compound	case	theory	remark	result
a-InGaZnO4	O atom (bonded to 3 In; 2.67 Å from the defect) at an O vacancy holding one H (charge -1; as H on metal; the missing O was bonded to 3 In and 1 Ga; nearest metals In at 2.1 Å, In at 2.3 Å, Ga at 2.4 Å, In at 2.6 Å and Ga at 3.7 Å)	HSE06 on r2SCAN geometries	such values missed their lab check; a learned potential made the glass; metals trap two of the electrons, and in HSE06 such forms are almost never as stable as charge +1	quadrupole coupling C_Q of ¹⁷O 6.35 MHz
amorphous oxide with a metal composition of In:Ga:Zn = 3:1:1	O atom (bonded to 2 In and 2 Ga at 1.91 to 2.19 Å), pristine, quenched model 1	r2SCAN with semicore states	such values missed their lab check; a learned potential made the glass	quadrupole coupling C_Q of ¹⁷O -2.25 MHz
amorphous In2O3	O atom (bonded to 3 In; to 4 In without the defect; 2.65 Å from the defect) at an O vacancy holding two H (charge +2; as one H on metal and a hydroxyl; the missing O was bonded to 4 In; nearest metals In at 2.1 Å, In at 2.5 Å, In at 2.8 Å, In at 2.9 Å and In at 3.5 Å)	HSE06 on r2SCAN geometries	such values missed their lab check; a learned potential made the glass	quadrupole coupling C_Q of ¹⁷O 5.15 MHz
amorphous In-Ga oxide (In:Ga = 1:2)	O atom (neighbours Ga at 1.83 Å (which has 5 O), Ga at 1.86 Å (4 O), In at 2.37 Å (3 O); 3.74 Å from the defect) at an O vacancy holding one H (charge -1; as H on metal; the missing O was bonded to 1 In and 3 Ga; nearest metals In at 2.0 Å, Ga at 2.1 Å, Ga at 2.2 Å, Ga at 2.4 Å and Ga at 3.2 Å)	LAK on r2SCAN geometries	such values missed their lab check; a learned potential made the glass; metals trap two of the electrons, and in HSE06 such forms are almost never as stable as charge +1	quadrupole coupling C_Q of ¹⁷O 3.66 MHz; field-gradient asymmetry η 0.47
amorphous In-Ga oxide (In:Ga = 1:1)	O atom (bonded to 2 In and 2 Ga; 3.50 Å from the defect) at interstitial H (charge -1; as a hydroxyl; nearest metals Ga at 2.5 Å, Ga at 2.5 Å, Ga at 2.5 Å, In at 2.5 Å and Ga at 3.1 Å)	HSE06 on r2SCAN geometries	such values missed their lab check; a learned potential made the glass; metals trap two of the electrons, and in HSE06 such forms are almost never as stable as charge +1; includes a lasting rearrangement of the glass	quadrupole coupling C_Q of ¹⁷O 2.93 MHz
amorphous oxide with a metal composition of In:Ga:Zn = 2:2:1	O atom (of a hydroxyl; neighbours Ga at 1.86 Å (which has 4 O), In at 2.09 Å (6 O); H at 1.034 Å; 1.03 Å from the defect) at interstitial H (charge +1; as a hydroxyl; nearest metals Ga at 2.5 Å, Ga at 2.5 Å, In at 2.6 Å, Ga at 2.7 Å and In at 3.1 Å)	HSE06 on r2SCAN geometries	such values missed their lab check; a learned potential made the glass	quadrupole coupling C_Q of ¹⁷O 6.09 MHz; field-gradient asymmetry η 0.28
amorphous In-Ga-Zn oxide (In:Ga:Zn = 3:1:2)	O atom (bonded to 1 In, 1 Ga and 2 Zn; 3.45 Å from the defect) at interstitial H (charge +1; as a hydroxyl; nearest metals Zn at 2.5 Å, In at 2.7 Å, Ga at 2.8 Å, Ga at 3.0 Å and In at 3.1 Å)	r²SCAN	such values missed their lab check; a learned potential made the glass; the structure isn't a minimum in HSE06	quadrupole coupling C_Q of ¹⁷O -3.51 MHz; field-gradient asymmetry η 0.81
amorphous oxide with a metal composition of In:Ga:Zn = 1:1:2	O atom (bonded to 1 Ga and 2 Zn; 3.73 Å from the defect) at an O vacancy holding two H (charge +2; as one H on metal and a hydroxyl; the missing O was bonded to 3 In and 1 Zn; nearest metals Zn at 1.9 Å, In at 2.0 Å, In at 2.3 Å, In at 2.9 Å and Zn at 3.7 Å)	r²SCAN	such values missed their lab check; a learned potential made the glass; the sign means little, as η is near 1	quadrupole coupling C_Q of ¹⁷O 4.51 MHz; field-gradient asymmetry η 0.90
indium gallium oxide (amorphous, 3 In per 1 Ga)	O atom (bonded to 4 In; 3.21 Å from the defect) at interstitial H (charge +1; as a hydroxyl; nearest metals In at 2.8 Å, Ga at 2.9 Å, In at 2.9 Å, In at 3.1 Å and In at 3.1 Å)	LAK on r2SCAN geometries	such values missed their lab check; a learned potential made the glass; includes a lasting rearrangement of the glass	quadrupole coupling C_Q of ¹⁷O -2.18 MHz
a-Ga2O3	O atom (bonded to 3 Ga; 2.38 Å from the defect) at an O vacancy holding two H (charge 0; as two H on metals; the missing O was bonded to 3 Ga; nearest metals Ga at 1.8 Å, Ga at 1.8 Å, Ga at 2.5 Å, Ga at 3.1 Å and Ga at 3.5 Å)	r²SCAN	such values missed their lab check; a learned potential made the glass	quadrupole coupling C_Q of ¹⁷O 6.88 MHz; field-gradient asymmetry η 0.14
amorphous oxide with a metal composition of In:Ga:Zn = 2:1:2	O atom (bonded to 1 In, 1 Ga and 1 Zn; 3.77 Å from the defect) at interstitial H (charge +1; as a hydroxyl; nearest metals Zn at 2.4 Å, In at 2.5 Å, Ga at 2.5 Å, Ga at 2.5 Å and Zn at 2.6 Å)	HSE06 on r2SCAN geometries	such values missed their lab check; a learned potential made the glass	quadrupole coupling C_Q of ¹⁷O 4.79 MHz